r²SCAN + spin-orbit coupling gives CoLaOP (space group P4/nmm) an orbital moments (spins along c, Co) of 0.015 μB.
r²SCAN + spin-orbit coupling predicts that Mn<sub>2</sub>Pd<sub>6</sub>V (space group Fmmm) has an orbital moments (spins along c, V) of 0.014 μB, an orbital moments (spins along c, Mn) of 0.013 μB, an orbital moments (spins along a, V) of 0.019 μB and an orbital moments (spins along a, Mn) of 0.014 μB.
r²SCAN + spin-orbit coupling predicts that Fe3RhPd4 (space group Pmma) has an orbital moments (spins along c, Rh) of 0.069 μB and an orbital moments (spins along a, Rh) of 0.074 μB.
r²SCAN + spin-orbit coupling predicts that CsMoO<sub>8</sub>S<sub>2</sub> (space group P-3) has an orbital moments (spins along c, Mo) of -0.067 μB and an orbital moments (spins along a, Mo) of -0.070 μB.